HfZrO4 (Pc), Sc on Hf's site next to Sc on Hf's site, polar orthorhombic phase, Hf and Zr in alternate (001) planes, charge -1, spin 1/2, about C1 symmetry, nucleus: Sc with 7 O at 2.11 to 2.31 Å, part of the defect, 2.15 Å from the atom with the most spin
functional: DFT-HSE06
remark: transition-metal guests' couplings missed their lab check; this charge is never the stable one
A(⁴⁵Sc) principal value of smallest magnitude: -15.6 MHz
intermediate-magnitude principal value of the ⁴⁵Sc hyperfine tensor: -15.9 MHz
eigenvalue of the hyperfine matrix A(⁴⁵Sc) with the largest absolute value: -16.7 MHz
core-polarisation contribution to A_iso(⁴⁵Sc): 1.55 MHz

monoclinic HfO2, Ta_Hf–Sc_Hf complex, charge +1, spin 1/2, about C1 symmetry, nucleus: Sc with 7 O at 2.05 to 2.31 Å, part of the defect, 2.19 Å from the atom with the most spin
functional: DFT-HSE06
remark: transition-metal guests' couplings missed their lab check
A(⁴⁵Sc) principal value of smallest magnitude: -11.6 MHz
intermediate-magnitude principal value of the ⁴⁵Sc hyperfine tensor: -12.0 MHz
eigenvalue of the hyperfine matrix A(⁴⁵Sc) with the largest absolute value: -12.7 MHz
core-polarisation contribution to A_iso(⁴⁵Sc): 1.40 MHz